| formula | case | functional | ⟨d⟩ of the stretching bonds [angstrom] |
|---|---|---|---|
| hydroxylated α-cristobalite SiO₂(101) (single silanols, 4.9 OH/nm²) | band of the Hf-O stretch of OH bonded to Hf (mixed with the motion of the slab's own bonds; the highest in wavenumber of 3 such; one mode per cell) at the reacting site before the step Hf-O-H* + InMe3 → Hf-O-InMe2* + CH4 (earlier: HfCl4 binds at O-H and loses Cl as HCl, then H2O replaces the grafted group's Cl with OH, releasing HCl (three times)), simulation cell of 1.6 nm² | rev-vdW-DF2 | 1.925 |